Computed values

DFT (r2SCAN) run on ordered Zn0.5Cd0.5S (P-4m2, #115) (remark: doubtful: it includes the strain energy of another functional's geometry) finished: energy of mixing from CdS and ZnS in the F-43m structure = 18.32 meV/atom